AM05 predicts that TaHfSi2P2 in P4mm (on the lattice of TaNbSi2P2) has a calculated band gap of 0.00 eV.
r²SCAN predicts that Mg2CdZn2Te5 in R3m has a calculated band gap of 1.70 eV.
r²SCAN+D4 gives BSe in R-3m (-0.8% biaxial strain in the (0001) plane) (remark: doubtful: the cell may not be fully relaxed) a calculated smallest direct gap of 3.379 eV.
RS-DDH predicts that Ba2CuO2F in R-3m has a calculated band gap of 4.86 eV.
rev-vdW-DF2 predicts that Ru3CdSiGe in I4/mmm (on the lattice of Ru3ZnSiGe) has a density of states within about 0.4 eV of the Fermi level of 0.540 states/eV per atom.
HLE16 predicts that Cs6H4IBr in C2/m has a mean electronic relative permittivity of 2.368 and a long-wavelength refractive index (mean over directions) of 1.539.
r²SCAN+D3(BJ) gives POBr in P4/nmm a hole mass (harmonic mean over directions) of 0.549 m_e.
AM05 predicts that InGa6P7 in Imm2 has a hole mass (harmonic mean over directions) of 0.252 m_e.